Within PET-OMat-S+D3(BJ) (machine-learned potential), In4Sb4SeSTe10 [P1] is found to have a K_0 of 34 GPa.

A nanosheet of Bi3 S2 Sb1 Te4 was studied in HSEsol (remark: doubtful), where its electron affinity (EA) equals 4.4 eV.